DFT results

Formula & System & Theory & Remark & Result \\
\hline
clean (110) facet of NiAl & ordered monolayer of the amine C12H27N (R-NH2 → RNH2*, R = dodecyl), 3.46 molecules per nm², 2 per cell & optB88-vdW on rev-vdW-DF2 geometries & not checked against measurements & reaction energy per molecule relative to the uncoated surface and gas-phase molecules (negative = favorable) -2.15 eV \\
clean silver (111) surface & ordered monolayer of the amine C10H6F17N (R-NH2 → RNH2*, R = 1H,1H,2H,2H-perfluorodecyl), 3.47 molecules per nm², 1 per cell & BEEF-vdW on rev-vdW-DF2 geometries & not checked against measurements & reaction energy per molecule relative to the uncoated surface and gas-phase molecules (negative = favorable) -1.18 eV; Φ$_{bare}$ 4.63 eV \\
clean (100) facet of ZrN & ordered monolayer of the carboxylic acid C13H26O2 (R-COOH → RCOO* + ½ H2, R = dodecyl), 4.77 molecules per nm², 1 per cell & rev-vdW-DF2 & not checked against measurements & reaction energy per molecule relative to the uncoated surface and gas-phase molecules (negative = favorable) -3.83 eV; reaction energy per unit area relative to the uncoated surface and gas-phase molecules (negative = favorable) -18.3 eV/nm²; Φ$_{bare}$ 2.73 eV \\
bare Pt(111) & ordered monolayer of the alkyne C6H10 (R-C≡CH → RCC* + ½ H2, R = butyl), 4.28 molecules per nm², 2 per cell & BEEF-vdW on rev-vdW-DF2 geometries & not checked against measurements; includes a rearrangement of the surface & reaction energy per molecule relative to the uncoated surface and gas-phase molecules (negative = favorable) -0.96 eV \\
clean aluminum (111) surface & ordered monolayer of the thiol C11H24S (R-SH → RS* + ½ H2, R = undecyl), 3.63 molecules per nm², 1 per cell & rev-vdW-DF2 & not checked against measurements; a thicker slab binds a little more weakly & reaction energy per molecule relative to the uncoated surface and gas-phase molecules (negative = favorable) -2.12 eV; reaction energy per unit area relative to the uncoated surface and gas-phase molecules (negative = favorable) -7.7 eV/nm² \\
clean (100) facet of MgO & ordered monolayer of the amine C8H19N (R-NH2 → RNH2*, R = octyl), 3.25 molecules per nm², 2 per cell & r2SCAN+rVV10 on rev-vdW-DF2 geometries & not checked against measurements & reaction energy per molecule relative to the uncoated surface and gas-phase molecules (negative = favorable) -1.27 eV \\
clean nickel (111) surface & ordered monolayer of the carboxylic acid C9H18O2 (R-COOH → RCOO* + ½ H2, R = octyl), 4.81 molecules per nm², 1 per cell & BEEF-vdW on rev-vdW-DF2 geometries & not checked against measurements & reaction energy per molecule relative to the uncoated surface and gas-phase molecules (negative = favorable) -1.16 eV; Φ$_{bare}$ 5.27 eV \\
bare Ta(110) & ordered monolayer of the carboxylic acid C12H24O3 (R-COOH → RCOO* + ½ H2, R = 11-hydroxyundecyl), 3.72 molecules per nm², 2 per cell & optB88-vdW on rev-vdW-DF2 geometries & not checked against measurements; a carboxylate has bent over, and binds through its carbon too & reaction energy per molecule relative to the uncoated surface and gas-phase molecules (negative = favorable) -4.83 eV \\
clean anatase TiO$_2$(101) surface & ordered monolayer of the phosphonic acid C7H9O3P (R-PO(OH)2 → RPO3H* + H*, R = benzyl, H* on a surface anion), 3.45 molecules per nm², 2 per cell & r2SCAN+rVV10 on rev-vdW-DF2 geometries & not checked against measurements & reaction energy per molecule relative to the uncoated surface and gas-phase molecules (negative = favorable) -2.70 eV \\
clean rhodium (111) surface & ordered monolayer of the phosphonic acid C11H25O4P (R-PO(OH)2 → RPO3H* + ½ H2, R = 11-hydroxyundecyl), 4.6 molecules per nm², 2 per cell & r2SCAN+rVV10 on rev-vdW-DF2 geometries & not checked against measurements & reaction energy per molecule relative to the uncoated surface and gas-phase molecules (negative = favorable) -2.69 eV; Φ$_{bare}$ 5.25 eV \\
bare SnO$_2$(110) in the rutile structure & ordered monolayer of the thiol C10H5F17S (R-SH → RS* + H*, R = 1H,1H,2H,2H-perfluorodecyl, H* on a surface anion), 2.33 molecules per nm², 1 per cell & BEEF-vdW on rev-vdW-DF2 geometries & not checked against measurements; sensitive to the slab's thickness & reaction energy per molecule relative to the uncoated surface and gas-phase molecules (negative = favorable) -2.43 eV \\
bare monoclinic HfO2(001) & ordered monolayer of the alcohol C10H5F17O (R-OH → RO* + H*, R = 1H,1H,2H,2H-perfluorodecyl, H* on a surface anion), 1.9 molecules per nm², 1 per cell & BEEF-vdW on rev-vdW-DF2 geometries & not checked against measurements; the surface may rebuild to a lower form; the reference surface relaxed to a lower form & reaction energy per molecule relative to the uncoated surface and gas-phase molecules (negative = favorable) -2.84 eV \\